{"formula": "β-Mg3As2", "sg": "P-3m1", "xc": "r2SCAN0", "calculated smallest direct gap [eV]": 2.756, "expt.": "Mg3As2 (cubic, Ia-3): band gap = 2.6 eV"}
{"formula": "rock-salt scandium antimonide", "xc": "DFT-r2SCAN", "density of states at the Fermi level [states/eV per atom]": 0.146, "shear modulus (Hill average) [GPa]": 40.96, "Young's modulus (Hill average) [GPa]": 103.0, "elastic constant C11 [GPa]": 160.3, "elastic constant C12 [GPa]": 25.75, "elastic constant C44 [GPa]": 29.05}
{"formula": "TiSnMn2O6", "sg": "R3", "xc": "SevenNet-l3i5 (machine-learned potential)", "lowest optical phonon at the zone centre (negative if imaginary) [cm⁻¹]": 131.4}
{"formula": "BiAsSb6Se12", "sg": "Pm", "case": "+1% biaxial strain parallel to (001)", "xc": "PBE+D3(BJ)", "energy relative to the unstrained cell [meV/atom]": 1.420, "mean in-plane stress, positive in tension [GPa]": 0.876}
{"formula": "CsRb3H2Br2", "sg": "I4/mmm", "xc": "DFT (LDA)", "lowest optical phonon at the zone centre (negative if imaginary) [cm⁻¹]": -41.94}
{"formula": "PbAu2Na2Ge", "sg": "Cm", "xc": "DFT-PBE", "lattice constant a [Å]": 10.87, "lattice constant b [Å]": 4.629, "lattice constant c [Å]": 7.606, "density [g/cm³]": 8.402, "mean distance to the nearest neighbour [Å]": 2.812, "β of the conventional cell [°]": 132.0}
{"formula": "AlSc5N6", "sg": "C2/m", "xc": "DFT-r2SCAN", "volume [Å³/atom]": 11}
{"formula": "Sn2CuCoTi2", "sg": "P3m1", "xc": "PET-OMat-S (machine-learned potential)", "remark": "without LO-TO splitting", "highest zone-center phonon frequency [cm-1]": 240}
{"formula": "lead monoxide (PbO)", "case": "2D slab", "xc": "DFT-PBEsol", "electron affinity [eV]": 2.1}
{"formula": "ZrSiC2", "sg": "P63mc", "xc": "DFT-PBEsol", "mean electron effective mass [m_e]": 0.46}
{"formula": "Y3GaN4", "sg": "P-43m", "xc": "DFT-PBE", "shear modulus (Hill average) [GPa]": 33.04, "Young's modulus (Hill average) [GPa]": 90.54, "elastic constant C11 [GPa]": 141.1, "elastic constant C12 [GPa]": 104.2, "elastic constant C44 [GPa]": 48.76}
{"formula": "HfSiC2", "sg": "P63mc", "xc": "DFT-r2SCAN", "mean electron effective mass [m_e]": 0.56}